Simulation summary

Calculations on mullite-type BiMn2O5 with r2SCANh yield an elastic constant C33 of 298 GPa, an elastic constant C44 of 84.8 GPa and an elastic constant C66 of 73.3 GPa. Calculations on CdSb (Pbca) with HSE06 yield an elastic constant C33 of 73.2 GPa, an elastic constant C44 of 16.5 GPa and an elastic constant C66 of 24.3 GPa. When Y3Fe5O12 (Ia-3d) is measured, the C44 is 76.4 GPa (298 K). Calculations on YIG (Y3Fe5O12) with r2SCANh yield an elastic constant C33 of 277 GPa, an elastic constant C44 of 78.3 GPa and an elastic constant C66 of 78.3 GPa. With HSE06, we obtain for PrAlO3 (R-3c) an elastic constant C33 of 427 GPa, an elastic constant C44 of 127 GPa and an elastic constant C66 of 117 GPa. As measured, NaI (Fm-3m) has a C44 of 7.33 GPa (single crystal, 300 K). Calculations on rock salt NaI with PBEsol yield an elastic constant C33 of 35.9 GPa, an elastic constant C44 of 6.8 GPa and an elastic constant C66 of 6.8 GPa. Measurements on PbMoO4 (I41/a) find a C33 of 93.2 GPa (single crystal), a C44 of 26.4 GPa (single crystal, 293 K) and a C66 of 33.7 GPa (single crystal). Calculations on wulfenite (PbMoO4) (I41/a) with r2SCAN yield an elastic constant C33 of 98.6 GPa, an elastic constant C44 of 26.8 GPa and an elastic constant C66 of 39.6 GPa. With rev-vdW-DF2, we obtain for CoCO3 (R-3c) an elastic constant C33 of 154 GPa, an elastic constant C44 of 50.7 GPa and an elastic constant C66 of 65.6 GPa. Calculations on AlB2-type TaB2 (P6/mmm) with PBE0 yield an elastic constant C33 of 497 GPa, an elastic constant C44 of 226 GPa and an elastic constant C66 of 261 GPa.